We ran HSE06 hybrid DFT on t-Hf0.25Zr0.75O2 (space group P42/nmc) with uncompensated vacancies on 3.12% of the O sublattice (fully relaxed, single Zr24Hf8O62 SQS) (remark: not checked against measurements) and found that its computed band gap (counting any defect levels) is 1.96 eV.

We ran DFT (PBEsol) on rutile TiO2 with 1 Ba for Ti and 2 Ta for Ti in 16 formula units (lowest arrangement found, stress-free, space group P1) (remark: not checked against measurements; the rutile cell is partly reconstructed; the rutile cell can't hold a distortion that may lower it) and found that its computed band gap is 2.10 eV.